Computed values

cubic rubidium cadmium fluoride [Pm-3m]; MS-B86bl; optical transition energy (median) 13.79 eV
tetragonal KAlSiO4 [I-4]; mBJ; optical transition energy (median) 16.75 eV
alpha-gallium oxide [R-3c], applied [11-20]–[1-100] shear of +2.25%; r²SCAN; optical transition energy (median) 10.64 eV; energy difference ΔE with respect to the unstrained lattice 1.671 meV atom⁻¹; shear stress σ_s 2.476 GPa
perovskite SrBiO3, (010) biaxial strain, ε_∥ = +3%, ε_⊥ = 0; r²SCAN; optical transition energy (median) 3.676 eV; energy difference ΔE with respect to the unstrained lattice 20.84 meV atom⁻¹; ⟨σ_∥⟩ (tension positive) 7.037 GPa
monoclinic Ag6Si2O7 (silver pyrosilicate) [P2/c], -1.5% strain applied along the [010] axis; r²SCAN; optical transition energy (median) 5.886 eV; energy difference ΔE with respect to the unstrained lattice 0.640 meV atom⁻¹; uniaxial stress (tension positive) -0.953 GPa
BaSrO4 [C2/m], at 16 GPa; GGA-PBEsol; optical transition energy (median) 10.07 eV
monoclinic BaGeAs2O8 [C2/m]; r²SCAN; optical transition energy (median) 10.79 eV
trigonal ordered Al0.875In0.125N [P-3m1]; GGA-PBEsol; optical transition energy (median) 8.356 eV
BaZn2As2 [P-3m1], +1% biaxial strain in the (0001) plane; GGA-PBEsol; optical transition energy (median) 2.781 eV; energy difference ΔE with respect to the unstrained lattice 1.447 meV atom⁻¹; ⟨σ_∥⟩ (tension positive) 1.118 GPa
hexagonal CdZnSSe [P6_3mc]; Hartree-Fock; optical transition energy (median) 13.47 eV
triclinic CdHgGe2P3As [P1]; r2SCAN+rVV10; optical transition energy (median) 3.414 eV
cubic CaHF (calcium hydride fluoride) [F-43m]; WC; optical transition energy (median) 8.326 eV
orthorhombic BaCaAl4Se4Te4 [C222]; N12; optical transition energy (median) 4.865 eV
Pb4HgO5 [I4/m]; GGA-PBEsol; optical transition energy (median) 3.254 eV
tetragonal Ca2ZnWO6 [I4/m], at the lattice parameters of Sr2ZnWO6; GGA-PBEsol; optical transition energy (median) 6.513 eV
monoclinic Ca3MgZn2N2Sb2 [Pm]; r²SCAN; optical transition energy (median) 3.762 eV